First-principles data

With DFT (r2SCAN), we obtain for a (010)-oriented monoclinic ordered CdS0.6Se0.4 surface (space group Cm) (8.4 Å film) a surface energy per unit area of 0.4 J m⁻².
With DFT (PBEsol), we obtain for the (110) surface of Ti5Se4 (space group I4/m) (20.3 Å film) a surface energy per unit area of 0.7 J m⁻².
With hybrid DFT (HSE06), we obtain for a (110)-oriented tetragonal MoW2Ta surface (space group P4mm) (4.5 Å film) (remark: doubtful: it includes the strain energy of another functional's geometry) a surface energy per unit area of 3.4 J m⁻².
Calculations on a (10-10)-oriented rhombohedral LuNaO2 surface (space group R-3m) (9.5 Å film) with DFT (PBEsol) yield a surface energy per unit area of 1.8 J m⁻².
With DFT (r2SCAN), we obtain for a (11-20)-oriented rhombohedral ScKS2 surface (space group R-3m) (7.6 Å film) a surface energy per unit area of 0.6 J m⁻².
With HSEsol, we obtain for a (10-10)-oriented hexagonal Ga3NiY3Si2 surface (space group P-62m) (5.9 Å film) (remark: doubtful: it includes the strain energy of another functional's geometry) a surface energy per unit area of 1.3 J m⁻².
With DFT (PBEsol), we obtain for a (10-10)-oriented hexagonal Zn2CdS2Se surface (space group P6_3mc) (3.4 Å film) a surface energy per unit area of 0.3 J m⁻².
Calculations on a (10-10)-oriented hexagonal PdTiSi surface (space group P-62m) (3.7 Å film) with MS-B86bl (remark: doubtful: it includes the strain energy of another functional's geometry) yield a surface energy per unit area of 2.1 J m⁻².
Calculations on the (11-20) surface of CsYbS2 (space group R-3m) (4.0 Å film) with DFT (PBEsol) yield a surface energy per unit area of 0.4 J m⁻².
With rVV10, we obtain for a (010)-oriented monoclinic HgSbTeI surface (space group Cm) (8.5 Å film) (remark: doubtful: it includes the strain energy of another functional's geometry) a surface energy per unit area of 0.4 J m⁻².
With mBEEF, we obtain for a (100)-oriented tetragonal SnPtRhSc surface (space group I-4m2) (4.2 Å film) (remark: doubtful: it includes the strain energy of another functional's geometry) a surface energy per unit area of 1.3 J m⁻².
With hybrid DFT (HSE06), we obtain for a (10-10)-oriented trigonal Sn2CaTe3 surface (space group P-3m1) (15.4 Å film) a surface energy per unit area of 0.3 J m⁻².